DFT results

crystal	space group	system	lab value	method	remark	result
Zr2Fe	I4/mcm	+1% uniaxial strain along [100]	-	PET-OMat-S (machine-learned potential)	-	lowest optical-branch frequency at the BZ center (negative for an imaginary mode) 83.93 cm^-1
GeSi5C6	P3m1	with the lattice vectors of SnSi5C6	-	GFN1-xTB (tight binding)	-	average electron effective mass 0.65 m₀
Cd2CrMoO8	I-4m2	-	-	PBE	doubtful	hole effective mass (harmonic mean over directions) 3.958 m₀
Hf4PtZn	C2/m	-	-	LDA	-	mean radius of the first coordination shell around the hafnium site 3.064 Å
Co5Pd2	C2/m	-	-	EAM (force field)	-	GH 54.41 GPa; E_VRH 148.4 GPa; VRH Poisson's ratio 0.364; polycrystalline longitudinal elastic wave velocity vl 5.110 km/s; transverse wave speed cT in a polycrystalline solid 2.363 km/s; elastic-constant Debye temperature TD 342.8 K
SnGeN2	I-42d	-	-	PBE	-	atomic volume 15.0 Å³ per atom
IrO2	Pa-3	-	-	r2SCAN	doubtful	density of electronic states g(E) within roughly 0.4 eV on either side of the Fermi level 0.612 states/eV per atom
wurtzite ZnO	P63mc	at 2 GPa	ZnO (hexagonal, P63mc) at ambient pressure: static permittivity = 8.2	PBEsol	doubtful	total (electronic + ionic) dielectric constant 10.3